HSE06 at r2SCAN's lattice predicts that the complex formed by a C atom occupying an O lattice site and a Sc atom occupying a Hf lattice site (C_O–Sc_Hf) in HfZrO₄ (HZO) (space group Pc) (polar o-phase, alternating Hf/Zr (001) layers, q = -1, 3-coordinate O site, defect point group C1) has a length of the defect's C-O bond of 1.499 angstrom. r2SCAN+rVV10 predicts that a C atom (in C3NiO3; bonded to O and Ni) of the adsorbed product of the step Ni(CO)4 → Ni(CO)3* + CO* on clean Pt(111) surface (0.94 nm⁻² coverage) (remark: the program warned about the relaxation's electronic state; the product may have lower forms) has a r(C-O) of 1.13 angstrom, a r(C-Ni) of 1.76 angstrom and a Δz above the uppermost heavy atom of the adsorbate-free surface of 3.8 angstrom.